{"formula": "Hf2N8Si3Zr", "sg": "P1, triclinic", "case": "V_N (q = 0) (site 1 of 8), 28-atom cell, from the pure elements", "xc": "GGA-PBEsol", "formation energy E_f [eV]": 3.83}
{"formula": "ilmenite lithium niobate", "case": "F_O, 1 in 24", "xc": "GGA-PBE", "remark": "doubtful: it includes the strain energy of another functional's geometry", "substitutional energy [eV]": 0.32}
{"formula": "CoNiPt (11-20) surface", "sg": "P3m1, trigonal", "case": "3.9 Å film", "xc": "GGA-PBEsol", "work function [eV]": 4.94}
{"formula": "CHfNZr", "sg": "R3m, rhombohedral", "xc": "GGA-PBEsol", "calculated VBM–CBM gap [eV]": 0.00}
{"formula": "Al2As2InP", "sg": "Imm2, orthorhombic", "xc": "GGA-PBE", "cell length a [Å]": 4.089, "b-axis length [Å]": 4.108, "cell length c [Å]": 17.43, "mass density [g/cm3]": 3.964, "average nearest-neighbor distance [Å]": 2.476, "min. internuclear distance [Å]": 2.417}
{"formula": "Bi2FeAlO6", "sg": "R3", "xc": "GGA-PBE", "cell length a [Å]": 5.540, "cell length c [Å]": 13.85}
{"formula": "CrPd3Co2O6", "sg": "C2/m", "case": "(010) surface, 12.8 Å film", "xc": "GGA-PBEsol", "average nearest-neighbor distance [Å]": 1.904, "slab thickness between the outermost nuclei [Å]": 11.34, "min. internuclear distance [Å]": 1.818}
{"formula": "GeO4Ti", "sg": "Cmmm, orthorhombic", "xc": "GGA-PBEsol", "calculated VBM–CBM gap [eV]": 1.21}